Calculated properties

| Formula | Symmetry | System | Theory | Remark | Result |
|---|---|---|---|---|---|
| sapphire (Al2O3) | - | complex formed by a substitutional Zr impurity at the Al site and a substitutional Zn impurity at the Al site, lowest-energy configuration for each charge state | hybrid DFT (HSE06) | the supercell may bias an open shell's anisotropy; its two charges lie on unlike sites or axes; not checked against measurements | CTL (+1/0) referenced to the valence band edge, cell volume changed hydrostatically by -1.5% 0.587 eV; CTL (+1/0) referenced to the valence band edge, cell volume changed hydrostatically by +1.5% 0.594 eV; Fermi level above EV at which the stable charge state changes between +1 and 0, with -2% biaxial strain in the (001) plane 0.582 eV; Fermi level above EV at which the stable charge state changes between +1 and 0, with +2% biaxial strain in the (001) plane 0.429 eV; ε(+1/0) − E_VBM for the lowest-energy orientation under [100] uniaxial stress at -1% strain 0.593 eV; ε(+1/0) − E_VBM for the lowest-energy orientation under [100] uniaxial stress at +1% strain 0.575 eV |
| monoclinic HfO2 | - | complex formed by a substitutional W impurity at the Hf site and a substitutional Al impurity at the Hf site, lowest-energy configuration for each charge state | hybrid DFT (HSE06) | the supercell may bias an open shell's anisotropy; its two charges lie on unlike sites or axes; not checked against measurements | CTL (0/-1) referenced to the valence band edge, cell volume changed hydrostatically by -1.5% 3.908 eV; CTL (0/-1) referenced to the valence band edge, cell volume changed hydrostatically by +1.5% 3.824 eV; Fermi level above EV at which the stable charge state changes between 0 and -1, with -2% biaxial strain in the (001) plane 4.088 eV; Fermi level above EV at which the stable charge state changes between 0 and -1, with +2% biaxial strain in the (001) plane 3.679 eV; defect level E(0/-1) − Ev, uniaxially stressed along [100] to -1% strain 3.911 eV; defect level E(0/-1) − Ev, uniaxially stressed along [100] to +1% strain 3.803 eV |
| hafnium zirconium oxide (HfZrO4) | No. 7 | complex formed by a substitutional Ti impurity at the Hf site and a substitutional La impurity at the Hf site, chemically ordered alloy, most stable configuration at every charge state | hybrid DFT (HSE06) | the pair may not be bound; the supercell may bias an open shell's anisotropy; its two charges lie on unlike sites or axes; not checked against measurements | CTL (-2/-3) referenced to the valence band edge, cell volume changed hydrostatically by -1.5% 5.345 eV; CTL (-2/-3) referenced to the valence band edge, cell volume changed hydrostatically by +1.5% 5.189 eV; Fermi level above EV at which the stable charge state changes between -2 and -3, with -2% biaxial strain in the (001) plane 5.236 eV; defect level E(-2/-3) − Ev, uniaxially stressed along [100] to -1% strain 5.242 eV; defect level E(-2/-3) − Ev, uniaxially stressed along [100] to +1% strain 5.294 eV |
| rhombohedral perovskite LaAlO3 | - | complex formed by H at an interstitial site and a substitutional Ca impurity at the La site, lowest-energy configuration for each charge state | hybrid DFT (HSE06) | rough, as the host's stress is far from linear; the supercell may bias an open shell's anisotropy; not checked against measurements | CTL (+1/0) referenced to the valence band edge, cell volume changed hydrostatically by -1.5% 0.156 eV; CTL (+1/0) referenced to the valence band edge, cell volume changed hydrostatically by +1.5% 0.189 eV; Fermi level above EV at which the stable charge state changes between +1 and 0, with +2% biaxial strain in the (001) plane 0.163 eV |
| 4H-SiC | No. 186 | complex formed by a substitutional S impurity at the C site and a substitutional P impurity at the Si site, lowest-energy configuration for each charge state | hybrid DFT (HSE06) | the pair may not be bound; not checked against measurements | CTL (+2/+1) referenced to the valence band edge, cell volume changed hydrostatically by -1.5% 1.363 eV; CTL (+2/+1) referenced to the valence band edge, cell volume changed hydrostatically by +1.5% 1.324 eV; Fermi level above EV at which the stable charge state changes between +2 and +1, with -2% biaxial strain in the (001) plane 1.321 eV; Fermi level above EV at which the stable charge state changes between +2 and +1, with +2% biaxial strain in the (001) plane 1.182 eV; ε(+2/+1) − E_VBM for the lowest-energy orientation under [100] uniaxial stress at -1% strain 1.269 eV; ε(+2/+1) − E_VBM for the lowest-energy orientation under [100] uniaxial stress at +1% strain 1.285 eV |